(2×1) Si(001) with H termination everywhere else, band of the antisymmetric deformation of GeH3 bonded to Si (mixed with the antisymmetric deformation of GeH3 bonded to Ge; 2 modes per cell) at the reacting site after the step Ge2H6(g) → GeH3* + GeH3* (at the two atoms of one dimer (bare Si and bare Ge)), cell area 2.4 nm² / PBEsol (remark: the product may have lower forms) / harmonic band position averaged over modes with intensities as weights: 843 1/cm
the aqueous equilibrium [Hf(OH)4(H2O)2] + H3P2O7⁻ + H⁺ ⇌ [Hf(H2P2O7)(OH)2(H2O)4], ligand, in any protonation state: pyrophosphate / LC-ωPBE-D3(BJ)/SMD//B3LYP-D4 with no outer waters and a literature proton hydration energy (remark: not checked against measurements, and ωB97M-V/SMD's mean absolute error on binding constants is 9.3 log units) / decadic logarithm of K_eq at 25 °C: 18.5